{"formula": "Cs2PuBr4Cl2", "sg": "C2/m", "xc": "r2SCAN+U", "abs(m_spin) on Pu (SOC) [Bohr magnetons]": 3.72}
{"formula": "Rb3AgPb2F9", "sg": "P-3m1", "xc": "r²SCAN", "abs(m_spin) on Ag (SOC) [Bohr magnetons]": 0.27}